Computed values

With HSE06+D3(BJ), we obtain for triclinic ordered SnS1.5Se0.5 (P-1) ((100) plane strained biaxially by +1.6%) a volume of 23.3 Å³/atom.